DFT results

compound	case	method	remark	result
interstitial O atom in the vicinity of the a-Al2O3/a-SiO2 interface	charge-dependent bonding (+1: 1 Al + 1 O, -2: 3 Al), 0.1 Å within a-SiO2 from interface 2	hybrid DFT (HSE06)	one site in one model	integrated spin density in charge state 0 0.00 μ_B; d_min of the O atom (bond to O, q = 0) 1.459 angstrom; intrinsic atomic orbital charge, O atom, q = 0 -0.47 e
cyclo-C(CH2CH3)CH2CH2CH2CH adsorption structure on Rh(100)	-	optB88-vdW//rev-vdW-DF2	the same calculation in rev-vdW-DF2 missed its lab check	adsorption energy E_ads (negative = bound) -1.63 eV; reaction energy of formation from gaseous CH4 and gaseous H2 4.25 eV